Simulation summary

| formula | space group | functional | result |
|---|---|---|---|
| La2AuSe | Cmcm, No. 63 | r2SCAN+rVV10 | cell volume per atom 28.0 Å^3/atom |
| TlPrP2Se6 | P21/c, No. 14 | r2SCAN+rVV10 | cell volume per atom 26.6 Å^3/atom |
| ScNi2Zn | I4/mmm, No. 139 | DFT (r2SCAN) | ε_2 at 3 eV excluding the intraband (Drude) term 8.6; ε_2 at 5 eV excluding the intraband (Drude) term 7.4 |
| AgCoRuF6 | P-31c | r2SCAN+U | energy offset ΔE to the next same-spin valence band 0.00 eV |